Computed values

- C40 VSi2: r2SCAN+D3(BJ) density of states within about 0.2 eV of the Fermi level 0.543 states/eV per atom
- tetragonal ScPdAg (space group I4mm): r2SCAN+rVV10 density of states within about 0.4 eV of the Fermi level 0.511 states/eV per atom
- monoclinic TiAu4 (space group C2/m), In_Au center, 1 in every 24 substituted: HSE06 (remark: doubtful: the average over energy may be far from the value at the Fermi level itself, and can even change the other way) density of states within about 0.4 eV of the Fermi level 0.512 states/eV per atom
- hexagonal Fe3Pt (space group P6_3/mmc): PBEsol bulk modulus 182 GPa